Formula & Space group & System & Method & Remark & Result \\
\hline
hexagonal Ru & P6_3/mmc, #194 & brittle cleavage along a (0001) sheet of Cu solutes occupying Ru lattice sites, copper sheet concentration 5.26/nm², equivalent to 1 in every 3 primitive planar cells, neutral supercell, split at an interlayer distance of 2.13 Å & r2SCAN meta-GGA & - & rigid-body separation energy E_sep at a crack opening of 0.25 Å 0.424 J/m²; rigid-body separation energy E_sep at a crack opening of 0.45 Å 1.079 J/m²; rigid-body separation energy E_sep at a crack opening of 0.52 Å 1.328 J/m²; rigid-body separation energy E_sep at a crack opening of 0.65 Å 1.785 J/m²; rigid-body separation energy E_sep at a crack opening of 0.9 Å 2.598 J/m²; rigid-body separation energy E_sep at a crack opening of 1.4 Å 3.793 J/m² \\
Cu & Fm-3m & cleavage through a sheet of Ta on Cu sites in the (100) plane, 3.92 Ta per nm² or 1 per 4 primitive cells of the plane, neutral cell, cut between atomic planes 1.79 Å apart & r2SCAN meta-GGA & - & rigid-body separation energy E_sep at a crack opening of 0.25 Å 0.274 J/m²; rigid-body separation energy E_sep at a crack opening of 0.45 Å 0.718 J/m²; rigid-body separation energy E_sep at a crack opening of 0.61 Å 1.121 J/m²; rigid-body separation energy E_sep at a crack opening of 0.65 Å 1.223 J/m²; rigid-body separation energy E_sep at a crack opening of 0.9 Å 1.837 J/m²; rigid-body separation energy E_sep at a crack opening of 1.4 Å 2.793 J/m² \\
cubic Mo & Im-3m, #229 & brittle cleavage along a (100) sheet of Nb solutes occupying Mo lattice sites, niobium sheet concentration 2.52/nm², equivalent to 1 in every 4 primitive planar cells, neutral supercell, split at an interlayer distance of 1.58 Å & r2SCAN meta-GGA & may be of another magnetic state; r2SCAN probably overstates the clean faces' magnetism & rigid-body separation energy E_sep at a crack opening of 0.25 Å 0.426 J/m²; rigid-body separation energy E_sep at a crack opening of 0.45 Å 1.157 J/m²; rigid-body separation energy E_sep at a crack opening of 0.65 Å 1.992 J/m²; rigid-body separation energy E_sep at a crack opening of 0.9 Å 3.024 J/m²; rigid-body separation energy E_sep at a crack opening of 1.4 Å 4.718 J/m²; rigid-body separation energy E_sep at a crack opening of 2.2 Å 6.289 J/m² \\
tetragonal SnO2 & P4_2/mnm, #136 & decohesion between adjacent (100) planes, structure type: rutile, bulk interlayer distance at the cut: 0.53 Å, termination: O on each side & r2SCAN meta-GGA & - & rigid-body separation energy E_sep at a crack opening of 1.05 Å 2.272 J/m²; rigid-body separation energy E_sep at a crack opening of 1.4 Å 2.773 J/m²; rigid-body separation energy E_sep at a crack opening of 1.9 Å 3.170 J/m²; rigid-body separation energy E_sep at a crack opening of 2.6 Å 3.404 J/m²; rigid-body separation energy E_sep at a crack opening of 3.6 Å 3.502 J/m²; ideal work of separation (rigid, fully separated) 3.524 J/m² \\
cubic NiSi2 & Fm-3m, #225 & decohesion between adjacent (100) planes, fluorite phase, cleavage between atomic layers spaced by 1.35 Å, one face ending in silicon and the other in nickel & r2SCAN meta-GGA & - & rigid-body separation energy E_sep at a crack opening of 1.05 Å 2.166 J/m²; rigid-body separation energy E_sep at a crack opening of 1.4 Å 2.723 J/m²; rigid-body separation energy E_sep at a crack opening of 1.9 Å 3.269 J/m²; rigid-body separation energy E_sep at a crack opening of 2.6 Å 3.670 J/m²; rigid-body separation energy E_sep at a crack opening of 3.6 Å 3.870 J/m²; ideal work of separation (rigid, fully separated) 3.944 J/m² \\